zinc-blende GeSi, germanium-site sulfur (SGe), ordered structure, neutral charge state by HSE (remark: rough, as its electronic state depends on the k-points; rough, as a distortion around the defect is nearly unstable; the force constants are rough) -> force constant k of the S–Si stretch (4 nearest Si atoms) 0.6 eV/Å²